Calculated properties

At the rev-vdW-DF2 level, an ordered monolayer of the thiol C4H10S (R-SH → RS* + H*, R = butyl, H* on a surface anion) on clean MgO(100) surface (remark: this kind of calculation missed its lab check; at one density or more, protons moved, so the layer isn't quite the equation's product) shows a surface coverage that minimizes the energy per molecule (out of 3.25, 3.79 and 4.55) of 4.55 molecules/nm².

At the rev-vdW-DF2 level, an ordered monolayer of the carboxylic acid C7H6O2 (R-COOH → RCOO* + ½ H2, R = phenyl) on pristine Ta(110) (remark: this kind of calculation missed its lab check; at one density or more, a carboxylate has bent over, and binds through its carbon too) shows a surface coverage that minimizes the energy per molecule (out of 3.72, 4.35 and 5.21) of 3.72 molecules/nm².

According to BEEF-vdW on rev-vdW-DF2 geometries, an ordered monolayer of the amine C8H19N (R-NH2 → RNH2*, R = octyl) on bare β-Mo2N(001) (remark: this kind of calculation missed its lab check; r2SCAN+rVV10's magnetism here may be an artefact) has an optimal packing density in terms of energy per molecule, comparing 3.69 and 5.54 of 3.69 molecules/nm².

At the rev-vdW-DF2 level, an ordered monolayer of the phosphonic acid C4H11O3P (R-PO(OH)2 → RPO3H* + ½ H2, R = butyl) on pristine Pd(111) (remark: this kind of calculation missed its lab check; r2SCAN+rVV10's magnetism here may be an artefact) shows a surface coverage that minimizes the energy per molecule (out of 3.81, 4.36 and 5.09) of 3.81 molecules/nm².